Computed values

At the rev-vdW-DF2 level, the reaction Rh(EtCp)(chd)* + O* → Rh(cyclo[CH2CHCHCHCHCH])(EtCp)* + OH* on Rh(100) (chd: 1,3-cyclohexadiene) (remark: this method puts whole depositions too far uphill; an adsorbate's ring lies on the surface, and has nearly left its metal) shows a reaction energy with each species adsorbed separately of -3.50 eV.
According to r2SCAN+rVV10//rev-vdW-DF2, the reaction AlCl2I* → AlClI* + Cl* on Al/Cu-terminated η2-CuAl(001) (axes b < c < a) (remark: this method puts whole depositions too far uphill) has a reaction energy with each species adsorbed separately of 0.14 eV.
According to optB88-vdW//rev-vdW-DF2, the surface reaction AlH(CH₃)₂* → Al(CH₃)₂* + H* over θ-CuAl₂(101) (Al/Cu termination) (remark: this method puts whole depositions too far uphill) has a reaction energy with each species adsorbed separately of -0.08 eV.
According to r2SCAN+rVV10, the reaction Cl* + H* → HCl(g) (recombinative desorption) at an adatom and the nearest rest atom (Ge-Cl and Sn-H) on otherwise clean germanium(111)-2×2 with adatoms (in-plane supercell area 1.66 nm²) (remark: not checked against measurements) has a reaction energy ΔEr to the isolated products of 1.04 eV, a ΔEr to the adsorbed product state, prior to desorption of 0.81 eV and an energy cost of desorbing the gaseous product from the surface of 0.23 eV.
At the r2SCAN+rVV10//rev-vdW-DF2 level, the reaction HI* → H* + I* on Mo(110) precovered with 1.7 PhEt per nm² (1.75 nm² cell, PhEt: ethylbenzene) (remark: not checked against measurements; the search may have missed a lower arrangement of the layer) shows a reaction energy with each species adsorbed separately of -2.76 eV.
At the optB88-vdW//rev-vdW-DF2 level, I atom transfer from adsorbed SiH₂I₂ to the Si-terminated Mo₅Si₃(110) surface, leaving SiH₂I* (remark: not checked against measurements) shows a reaction energy with each species adsorbed separately of -0.92 eV.
At the RPBE//rev-vdW-DF2 level, the reaction Ir(C2H4)2(Cp)* + O* → Ir(cyclo[CCHCHCHCH])(C2H4)2* + OH* on Ir(100) (remark: this method puts whole depositions too far uphill; an adsorbate's ring lies on the surface, and has nearly left its metal) shows a reaction energy with each species adsorbed separately of -2.63 eV.
At the r2SCAN+rVV10 level, the reaction Si-O + NH3 → Si-NH2 + H-O of one molecule with one Si-O bond in amorphous Y2Si2O7 (at one 1.67 Å bond picked as typical, with the attacked Si bonded to 4 O, and the leaving O to 2 Si at an angle of 123° to the bond) (remark: this method missed its lab check on reaction energies; a learned potential made the glass; other bonds change too; the search is unsure in glasses with a metal) shows a ΔE_rxn (vs. free molecule + empty glass, negative = favourable) of 1.21 eV.
At the rev-vdW-DF2//r2SCAN+rVV10 level, the reaction O-H* + O-AlCl2* → (O)2AlCl* + HCl (later ligand exchange; following O-H* + AlCl3 → O-AlCl2* + HCl; the grafted Al is bonded to one O and two OH of the surface) on amorphous Ta2O5 with 4.7 OH per nm² (1.27 nm² cell) (remark: not checked against measurements; one patch of a glass that a learned potential made) shows a reaction energy ΔEr to the isolated products of 1.27 eV, a ΔEr to the adsorbed product state, prior to desorption of 0.99 eV and an energy cost of desorbing the gaseous product from the surface of 0.28 eV.
At the r2SCAN+rVV10//rev-vdW-DF2 level, the reaction TiCpCl3* → TiCl3* + (Cp)* on Si/Ti-terminated Ti5Si3(0001) (remark: this method puts whole depositions too far uphill; run without spin, with rev-vdW-DF2's change with spin added; the program warned about an electronic state) shows a reaction energy with each species adsorbed separately of -1.84 eV.
According to rev-vdW-DF2, the reaction Al(CH3)2F* → Al(CH3)F* + CH3* on Pt(111) (remark: this method puts whole depositions too far uphill; a bond is so stretched that an adsorbate may be little more than its pieces) has a reaction energy with each species adsorbed separately of -0.47 eV.
At the RPBE//rev-vdW-DF2 level, the reaction AlH2(acac)* → AlH(acac)* + H* on Al-terminated Ni2Al3(10-11) (acac: acetylacetonate) (remark: this method puts whole depositions too far uphill; a bond is so stretched that an adsorbate may be little more than its pieces) shows a reaction energy with each species adsorbed separately of -0.04 eV.